{"formula": "bare W(110)", "case": "bis(ethylcyclopentadienyl)ruthenium adsorbed on a full inhibitor layer of (dimethylamino)trimethylsilane (bound by SiMe3(NMe2) → SiC5H14N* + ½ H2; 2.0 per nm²), 1.48 nm² cell", "xc": "transition-state theory on optB88-vdW//r2SCAN+rVV10", "remark": "not checked against measurements; with estimated vibrations", "Arrhenius activation energy Ea,des for desorption of the intact molecule, T = 250 °C [eV]": 0.76, "log10[k_des,mol (s⁻¹)] at 150 °C": 9.2, "log10[k_des,mol (s⁻¹)] at 250 °C": 11.0, "log10[k_des,mol (s⁻¹)] at 350 °C": 12.1}
{"formula": "NiAl", "sg": "Pm-3m", "case": "Br bound to the Ni vacancy, Br with 8 Al and 6 Ni neighbors, including Ni vacancy formation, chemical potentials from gaseous Br2 for Br and the pure element for Ni", "xc": "PBEsol on rescaled r2SCAN geometries", "remark": "not checked against measurements", "energy of solution ΔE_sol (ZPE not included) [eV]": 4.30, "solution energy including r2SCAN zero-point energy [eV]": 4.32}
{"formula": "atomic N adsorbed on a free monolayer of h-BN", "case": "coverage of 0.74 nm⁻²", "xc": "r2SCAN+rVV10", "remark": "not checked against measurements", "adsorption energy E_ads (negative = exothermic) [eV]": -0.22, "adsorption energy relative to ½ N2 [eV]": 4.57}
{"formula": "fluorine at the Σ5 (310)[001] symmetric tilt grain boundary in fcc copper", "case": "1 solute atom per 0.81 nm²", "xc": "PBEsol", "remark": "only its sign in r2SCAN was checked against measurements", "Rice-Wang change in cleavage work per impurity atom (negative when embrittling), impurity at its minimum-energy site on either cleaved surface [eV]": -1.81}
{"formula": "amorphous SiO2 surface bearing 4.1 OH groups per nm²", "case": "reaction O-H* + Si2Cl6 → O-Si(SiCl3)Cl2* + HCl (first ligand exchange; SiCl3 = trichlorosilyl), in-plane supercell area 1.45 nm²", "xc": "ωB97M-V//r2SCAN+rVV10", "remark": "r2SCAN+rVV10 missed its lab check on barriers; one patch of a glass that a learned potential made", "activation energy with respect to the adsorbed reactant [eV]": 0.85, "ETS relative to separated reactants [eV]": 0.01, "backward barrier from the adsorbed products [eV]": 0.99, "overall energy barrier including desorption (largest rise from any state to a later one) [eV]": 0.86}
{"formula": "fluorite-type CoSi2", "sg": "Fm-3m", "case": "B on Si's site next to a vacancy of Si, in the lowest form on its migration path", "xc": "r2SCAN", "remark": "a rival form or path lies close; not checked against measurements", "defect relaxation volume [Å3]": -12.5}
{"formula": "O-O bond scission in adsorbed O2 to give 2 O* on Rh(111) precovered by 9.9 O nm⁻²", "case": "slab cell with a surface area of 1.01 nm²", "xc": "RPBE//rev-vdW-DF2", "remark": "the layer rearranges into a higher form than its reference, and a lower one may exist; the search may have missed a lower arrangement of the layer", "reverse activation barrier from the separately adsorbed products [eV]": 1.61, "change in apparent activation energy relative to the clean surface, both measured from the gas phase [eV]": 1.90}
{"formula": "bare bixbyite In2O3(111)", "case": "reaction In* + 3 Htfac(g) → In vacancy holding 3 H + In(tfac)3(g) (tfac = trifluoroacetylacetonate) at a top In atom (originally bonded to 5 O), 1.78 nm² cell", "xc": "RPBE//r2SCAN+rVV10", "remark": "r2SCAN+rVV10 missed its lab check on which materials etch", "overall reaction energy per removed atom [eV]": -0.50}
{"formula": "the transition state of the gas-phase reaction MoCp2 + SiH3OH → MoH(OSiH3)Cp2", "case": "singlet path; second reactant: a molecular model of a lone silanol, in its smallest model; surface modeled: silica", "xc": "ωB97X-D3(BJ)", "absolute value of the imaginary frequency [cm^-1]": 1280, "total Hirshfeld charge of the reactant 1 fragment [e]": 0.19}
{"formula": "amorphous InGaZnO4 of low density (5.24 g/cm³)", "case": "Ga atom (bonded to 4 O at 1.79 to 1.91 Å), defect-free, quenched sample 7", "xc": "r2SCAN", "remark": "such values missed their lab check; a learned potential made the glass", "gallium-71 quadrupolar coupling C_Q [MHz]": -23.7, "electric-field-gradient (EFG) asymmetry η": 0.54}
{"formula": "diamond cubic Si", "case": "substitutional Ni, M_tot = 0 μ_B at q = 0, M_tot = 1 μ_B at q = -1", "xc": "r2SCAN", "remark": "the spin is unsure; such values missed their lab check", "0 K emission peak width (FWHM) for capture of a CBM electron by the 0 charge state [eV]": 0.09}
{"formula": "neon–platinum neutral-atom pair in isolation", "case": "lowest state found, E(AB) − E(A) − E(B)", "xc": "scalar-relativistic ωB97M-V", "remark": "not checked against measurements", "interatomic potential energy U(r) at r = 0.6 Å [eV]": 636.5, "interatomic potential energy U(r) at r = 0.7 Å [eV]": 368.2, "interatomic potential energy U(r) at r = 0.8 Å [eV]": 223.1}
{"formula": "C(0001) (graphite)", "case": "one impact of a neutral 5 eV Ar atom, θi = 60° from the normal, impact parameters b1 = 1.79 Å and b2 = 1.37 Å (both top-layer C), Ts = 0 K, depth = 0 at the topmost host atom, negative above", "xc": "r2SCAN molecular dynamics", "remark": "one trajectory, not a mean", "projectile depth after 72.8 fs [Å]": -2.26, "projectile depth after 88.4 fs [Å]": -2.39, "projectile depth after 119.6 fs [Å]": -2.84, "projectile depth after 135.2 fs [Å]": -3.09, "projectile depth after 150.7 fs [Å]": -3.36, "projectile depth after 181.9 fs [Å]": -3.89}
{"formula": "amorphous Al2O3 with 7.2 OH per nm²", "case": "reaction O-H* + MoO2Cl2 → O-MoO2Cl* + HCl at a full inhibitor layer of (dimethylamino)trimethylsilane (bound by SiMe3(NMe2) + H* → SiC3H9* + C2H7N; 2.7 per nm²), less one molecule per cell,, 1.11 nm² cell", "xc": "ωB97M-V//r2SCAN+rVV10", "remark": "not checked against measurements; one patch of a glass that a learned potential made; the slab has a lower form", "ETS relative to the separated reactants [eV]": -0.63, "energy barrier with respect to the adsorbed state [eV]": 0.80, "adsorbed-product state energy with respect to the isolated reactants [eV]": -1.02, "overall reaction energy, separated reactants to separated products [eV]": -0.80}
{"formula": "the product complex of the gas-phase ligand exchange Rh(CH2CHCH2)3 + AlH3 → RhH(CH2CHCH2)2 + AlH2(CH2CHCH2)", "case": "singlet", "xc": "PBE0-D3(BJ)//ωB97X-D3(BJ)", "remark": "not checked against measurements", "298 K enthalpy referenced to the isolated reactants [kJ/mol]": -162.4}
{"formula": "Ni3Si", "sg": "Pm-3m", "case": "N interstitial migration, at the top of the highest barrier on the 3D diffusion pathway, 1 Si and 3 Ni neighboring N", "xc": "r2SCAN", "remark": "rough, from a coarse k-mesh", "defect relaxation volume [Å3]": 11.2}